DFT results

low-density a-InGaZnO<sub>4</sub> (ρ = 4.75 g/cm³), O atom (of a hydroxyl; neighbours Zn at 2.02 Å (which has 4 O), Zn at 2.12 Å (4 O), In at 2.15 Å (5 O); H at 0.978 Å; 0.98 Å from the defect) at interstitial H (charge +1; as a hydroxyl; nearest metals Zn at 2.3 Å, Zn at 2.4 Å, In at 2.6 Å, Zn at 2.7 Å and Ga at 2.9 Å), convolved with a 1 eV broadening function, energies calibrated on the observed peak of ZnO by LAK with a full core hole on r2SCAN geometries (remark: such values missed their lab check; a learned potential made the glass) => O K-edge absorption threshold (taken at a cross-section of 0.25 Mb) 533.69 eV, normalized first moment of the O K-edge XAS spectrum over 528–548 eV 539.49 eV, O K-edge XAS peak position (1st of 2 peaks) 535.8 eV, energy of the 2nd of 2 peaks in the O K-edge XANES 539.1 eV